Simulation summary

Calculations on tetragonal EuMo₂NaO₈ (#82) with r²SCAN yield an O 2p PDOS per atom integrated over occupied states of 4.8 and an occupied O 2p band centre relative to the VBM of -2.14 eV.

Calculations on CaSeF6 (R-3) with r²SCAN yield a mean Ca Bader volume of 12.1 Å3, a mean Se Bader volume of 9.4 Å3 and a mean F Bader volume of 16.7 Å3.

With r²SCAN, we obtain for tetragonal Al₄Ta (#87) (remark: elastically unstable) an elastic stiffness C11 of 97.2 GPa, an elastic stiffness C12 of 181 GPa, an elastic stiffness C13 of 87.2 GPa, an elastic stiffness C33 of 183 GPa, an elastic stiffness C44 of 67.1 GPa and an elastic stiffness C66 of 94.7 GPa.

With r²SCAN, we obtain for Ca2Ga3Si (Cm) an unscreened free-carrier plasma energy ħω_p of 3.76 eV, a minimum principal-axis bare plasma energy ħω_p,min of 3.20 eV, an energy of the lowest plasmon mode of 13.55 eV, a solar absorptance of an opaque sample of 44 %, a luminous transmittance T_lum for a 10 nm thin film of 23 % and a width of the hyperbolic region of 0.00 eV.